Computed values

A C atom (in C3H9NSi; bonded to 3 H and Si) of the adsorbed product of the step O-SiMe2(NMe2)* + H → O-SiMe(NMe2)* + CH4 (earlier: SiMe2(NMe2)2 binds at O-H and loses NMe2 as HNMe2) on OH-terminated α-cristobalite SiO2(101) bearing 4.9 single Si–OH groups per square nanometer (coverage 0.61 × 10¹⁴ cm⁻²) was studied in PBEsol ΔSCF on r2SCAN+rVV10 geometries (remark: its lab check passed, but had no case like this; the product may have lower forms), where its core-level C 1s binding energy (from the vacuum level of the adsorbate-free surface, calibrated to one measured line) equals 289.94 eV.